Within PBEsol, hexagonal TaKSe₂ [P-6m2] is found to have a bulk modulus of 66 GPa.
Within HSE06, tetragonal NiCoLaB₂ [I-4m2] is found to have a bulk modulus of 144 GPa.
Nb3Ni [Pm-3n] was studied in r2SCAN, where its bulk modulus equals 192 GPa.
rhombohedral LaCsTe₂ [R3m] was studied in PET-OMat-S+D3(BJ) (machine-learned potential), where its bulk modulus equals 26 GPa.
Within PET-MAD-S 1.6 (machine-learned potential), Ga7P3As3Sb [R3m] is found to have a bulk modulus of 66 GPa.
orthorhombic NiCoFe₃ [Cmcm] was studied in PBEsol, where its bulk modulus equals 200 GPa.
tetragonal SnGaNaO₄ [I-4] was studied in PET-OMAD-S (machine-learned potential), where its bulk modulus equals 39 GPa.
Within PBEsol, monoclinic Cu₂Au₂Ag [C2/m] is found to have a bulk modulus of 158 GPa.
Within PBEsol, orthorhombic Cu₂SnAl₃ [Fmm2] is found to have a bulk modulus of 101 GPa.
Within PBEsol, trigonal Rb₃HCl₂ [P-3m1] is found to have a bulk modulus of 14 GPa.
tetragonal AlCu₂Rh [P4mm] was studied in PET-OMat-S (machine-learned potential), where its bulk modulus equals 157 GPa.
Within HSE06, trigonal Zn₂Pt₂LaBa [P-3m1] is found to have a bulk modulus of 64 GPa.
PbCdSn2Se4 [P2/m] was studied in BEEF-vdW, where its bulk modulus equals 46 GPa.
Within PBEsol, rhombohedral Sc₂TeSe [R3m] is found to have a bulk modulus of 82 GPa.
tetragonal Mo₂WTa₂ [I4mm] was studied in PBEsol, where its bulk modulus equals 261 GPa.
CsBaGaCl6 [P312] was studied in PBEsol, where its bulk modulus equals 13 GPa.